Simulation summary

DFT (PBEsol) run on CsCl-type PdAl finished: bulk modulus = 169 GPa
PET-OMAD-S+D3(BJ) (machine-learned potential) run on ordered InSe0.5S0.5 (P2_1/m) (remark: without LO-TO splitting) finished: highest zone-center phonon frequency = 293 cm⁻¹
PET-OMat-S (machine-learned potential) run on HfNbN2 (P4/mmm), same cell size and shape as HfZrN2 finished: shear modulus (Hill average) = 101.2 GPa, Young's modulus (Hill average) = 263.6 GPa, elastic constant C11 = 358.8 GPa, elastic constant C12 = 200.0 GPa, elastic constant C13 = 112.0 GPa, elastic constant C33 = 439.4 GPa
GW (G0W0@PBE) run on Ru4Ge3C (R3), +1.5% strain along the [0001] axis, no transverse cell relaxation (remark: doubtful: the step to a band edge, which was taken from another method's bands, may not hold here) finished: calculated band gap = 0.17 eV
DFT (PBE) run on wurtzite BN finished: shear modulus (Hill average) = 382.8 GPa, Young's modulus (Hill average) = 855.3 GPa, elastic constant C11 = 926.6 GPa, elastic constant C12 = 130.3 GPa, elastic constant C13 = 57.41 GPa [lab value: BN (cubic, F-43m): shear modulus 409 GPa; BN (phase not stated): Young's modulus 83 GPa (ceramic, hot-pressed, 5% porosity)]
PET-OMat-S (machine-learned potential) run on Hf2Nb2CN3 (Pm), biaxial ε∥ = +1.5%, (001) plane finished: volume = 11.8 Å³ per atom
DFT (PBE) run on Fe2CoPd (P4/mmm), biaxial ε∥ = -4.5%, (001) plane finished: net magnetic moment = 1.83 μB per atom
DFT (r2SCAN) run on Ga5ScN6 (R3) finished: density = 5.548 g/cm³, mean distance to the nearest neighbour = 1.961 Å, lattice constant a = 5.632 Å, lattice constant c = 15.61 Å, mean distance from the Sc site to its 4 nearest neighbours = 2.080 Å